Computed values

formula & symmetry & case & method & mean outward relaxation of the nearest neighbours around the defect [angstrom] & maximum host-atom displacement [angstrom] \\
\hline
Pt$_2$CuZn & R$\bar{3}$m & neutral vacancy on the Cu sublattice, supercell size: 36 atoms & r²SCAN & -0.010 & 0.026 \\
HfZrSe2Te2 & P-3m1 & neutral Hf-on-Zr antisite, 48-atom cell & r2SCAN+D3(BJ) & -0.020 & 0.031 \\